{"compound": "monoclinic Ga2Zn3Mg2", "space_group": "C2/m, No. 12", "method": "r²SCAN", "field gradient Vzz (Mg) [×10²¹ V/m²]": -0.94, "field gradient's asymmetry (Mg)": 0.32, "quadrupole coupling size (Mg) [MHz]": 4.52, "highest NQR line (Mg) [MHz]": 1.33, "field gradient Vzz (Ga) [×10²¹ V/m²]": 3.42, "field gradient's asymmetry (Ga)": 0.66}
{"compound": "monoclinic InBa2F8", "space_group": "C2/m, No. 12", "method": "HSE", "sizes of the largest moments within atomic spheres (F) [μB]": 0.48}
{"compound": "Se", "space_group": "C2/c", "method": "r2SCAN+rVV10", "energy above hull [meV/atom]": 74, "cohesive energy [eV/atom]": 2.63, "density [g/cm³]": 4.54, "lab value": "Se (P3121): cohesive energy 54.3 kcal/mol; Se (phase not stated): density 4.79 g/cm³ (at STP)"}
{"compound": "orthorhombic MoW14V", "space_group": "Cmmm, No. 65", "method": "r²SCAN", "elastic constant (C44) [GPa]": 171, "elastic constant (C55) [GPa]": 142, "elastic constant (C66) [GPa]": 143}
{"compound": "rutile magnesium fluoride", "space_group": "P42/mnm, No. 136", "method": "r²SCAN", "mean Bader charge (Mg) [e]": 1.80, "mean Bader charge (F) [e]": -0.90}
{"compound": "tetragonal MnRh2Ge", "space_group": "P4/mmm, No. 123", "method": "r²SCAN", "site moments (Rh) [μB]": 0.43, "site moments (Mn) [μB]": 3.97, "site moments (Ge) [μB]": -0.03}
{"compound": "monoclinic TaSb3O8", "space_group": "Pc, No. 7", "method": "r²SCAN", "bulk over shear modulus": 1.30, "longitudinal sound speed [km/s]": 5.13, "transverse sound speed [km/s]": 3.16, "mean sound speed [km/s]": 3.49, "Debye temperature [K]": 438, "minimum lattice thermal conductivity [W/(m K)]": 1.1}
{"compound": "monoclinic Mg2BaSi2", "space_group": "P21/m, No. 11", "method": "r²SCAN", "mean Bader basin volume (Ba) [Å³]": 27.8, "mean Bader basin volume (Mg) [Å³]": 7.6, "mean Bader basin volume (Si) [Å³]": 39.1}